With AM05, we obtain for AgGeSiAs3 (P1) an average DOS within approximately ±0.4 eV of the Fermi level of 0.166 states/eV per atom. Calculations on Fe2BaPAs (I4mm, No. 107) (+0.75% [100] uniaxial strain) with PET-OMat-S (machine-learned potential) yield a V/N of 19.3 Å^3/atom.